r2SCAN gives a (1 1 0) slab of Ti3Ru2Cu intermetallic [P4/mmm, no. 123] (8.6 Å thick layer) an avg. NN distance r_NN of 2.555 angstrom, a z_max − z_min of the slab's atomic positions of 6.663 angstrom and a shortest interatomic distance of 2.477 angstrom.
r2SCAN predicts that a (11-20) slab of PtCuAl intermetallic [P-3m1, no. 164] (8.5 Å thick layer) has an avg. NN distance r_NN of 2.523 angstrom, a z_max − z_min of the slab's atomic positions of 6.372 angstrom and a shortest interatomic distance of 2.441 angstrom.
r2SCAN gives the (101) surface of MnGe2 [I4/mcm] (13.2 Å film) an avg. NN distance r_NN of 2.509 angstrom, a z_max − z_min of the slab's atomic positions of 12.01 angstrom and a shortest interatomic distance of 2.437 angstrom.
PBEsol gives a (1 0 0) slab of TaCo3 intermetallic [I4/mmm, no. 139] (9.0 Å thick layer) an avg. NN distance r_NN of 2.492 angstrom, a z_max − z_min of the slab's atomic positions of 7.203 angstrom and a shortest interatomic distance of 2.436 angstrom.
r2SCAN predicts that a (1 0 0) slab of Ti4NbGa3 intermetallic [I4/mcm, no. 140] (10.1 Å thick layer) has an avg. NN distance r_NN of 2.621 angstrom, a z_max − z_min of the slab's atomic positions of 9.187 angstrom and a shortest interatomic distance of 2.522 angstrom.
r2SCAN gives the (100) surface of CuAl2AsSe2 [I-4m2] (3.9 Å film) an avg. NN distance r_NN of 2.359 angstrom, a z_max − z_min of the slab's atomic positions of 4.324 angstrom and a shortest interatomic distance of 2.330 angstrom.
r2SCAN predicts that a (0 0 1) slab of La2GaTe (lanthanum gallium telluride) [Cmcm, no. 63] (8.7 Å thick layer) has an avg. NN distance r_NN of 3.033 angstrom, a z_max − z_min of the slab's atomic positions of 7.205 angstrom and a shortest interatomic distance of 2.576 angstrom.
r2SCAN predicts that a (1 0 0) slab of BaIr2Sn2 intermetallic [P4/nmm, no. 129] (4.5 Å thick layer) has an avg. NN distance r_NN of 2.705 angstrom, a z_max − z_min of the slab's atomic positions of 3.307 angstrom and a shortest interatomic distance of 2.528 angstrom.
r2SCAN predicts that an ordered InP0.8As0.2(11-20) slab [R-3m, no. 166] (3.9 Å thick layer) has an avg. NN distance r_NN of 2.526 angstrom, a z_max − z_min of the slab's atomic positions of 2.485 angstrom and a shortest interatomic distance of 2.514 angstrom.
r2SCAN gives a (10-10) slab of YPt2Ge (yttrium platinum germanide) [P6_3/mmc, no. 194] (15.0 Å thick layer) an avg. NN distance r_NN of 2.639 angstrom, a z_max − z_min of the slab's atomic positions of 13.48 angstrom and a shortest interatomic distance of 2.486 angstrom.
r2SCAN gives a Hf2Nb2CN3(1 1 0) slab [P2/m, no. 10] (10.7 Å thick layer) an avg. NN distance r_NN of 2.170 angstrom, a z_max − z_min of the slab's atomic positions of 9.504 angstrom and a shortest interatomic distance of 2.104 angstrom.
r2SCAN gives an ordered HgS0.4Te0.6(1 0 0) slab [I-4m2, no. 119] (4.4 Å thick layer) an avg. NN distance r_NN of 2.602 angstrom, a z_max − z_min of the slab's atomic positions of 4.061 angstrom and a shortest interatomic distance of 2.467 angstrom.
r2SCAN predicts that a (1 1 0) slab of Ir8In intermetallic [I4/mmm, no. 139] (11.6 Å thick layer) has an avg. NN distance r_NN of 2.655 angstrom, a z_max − z_min of the slab's atomic positions of 9.621 angstrom and a shortest interatomic distance of 2.605 angstrom.
PBEsol gives a (1 1 0) slab of MnAuAg intermetallic [I4mm, no. 107] (11.7 Å thick layer) an avg. NN distance r_NN of 2.714 angstrom, a z_max − z_min of the slab's atomic positions of 9.437 angstrom and a shortest interatomic distance of 2.688 angstrom.
PBEsol gives a (0 0 1) slab of FeSb2 (iron antimonide) [Pnnm, no. 58] (4.7 Å thick layer) an avg. NN distance r_NN of 2.412 angstrom, a z_max − z_min of the slab's atomic positions of 3.007 angstrom and a shortest interatomic distance of 2.248 angstrom.
r2SCAN predicts that the (101) surface of Y5Au4Al [P4/mmm] (7.0 Å film) has an avg. NN distance r_NN of 2.904 angstrom, a z_max − z_min of the slab's atomic positions of 6.463 angstrom and a shortest interatomic distance of 2.806 angstrom.